Simulation summary

GGA-PBEsol predicts that Mg incorporated on the Co sublattice (Mg_Co) in MnCoGe [P63/mmc] (1 in 12) has an a-axis length of 4.043 Å, a c of 5.059 Å, an average nearest-neighbor distance at the 11-coordinate dopant site of 2.621 Å and an atomic volume change ΔΩ/Ω_0 of 1.806 %. SOGGA11 gives Zn incorporated on the Cu sublattice (Zn_Cu) in ZrAuCu [P-6m2] (1 in 12) (remark: doubtful: it includes the strain energy of another functional's geometry) a substitution energy of -0.3 eV.